{"compound": "Y4SeTe2", "space_group": "R-3m, no. 166", "method": "MACE-MPA-0 (machine-learned potential)", "second-order elastic constant C44 [GPa]": 41.27, "Poisson's ratio (Voigt–Reuss–Hill average)": 0.267, "polycrystalline P-wave velocity [km/s]": 4.055, "transverse wave speed cT in a polycrystalline solid [km/s]": 2.288, "elastic Debye temperature θD [K]": 246.7}
{"compound": "C6H8N2O2Se", "space_group": "P2_1/c, no. 14", "method": "rVV10", "mean bond length between the Se site and its 4 nearest neighbours [Å]": 1.773}